## fluorinated wurtzite ZnO(10-10) slab, 11.9 F per nm², surface O atom (bonded to 3 Zn; 2.7 Å below the adsorbate-free surface's top heavy atom) beside intact adsorbed SiMe2(NMe2)2, coverage 0.75 per nm²
r²SCAN+rVV10 results
remark: the surface is metastable, as it has a lower form; a bond of the surface opens
d_min(O–Zn): 1.87 Å
longest O-Zn bond distance: 1.91 Å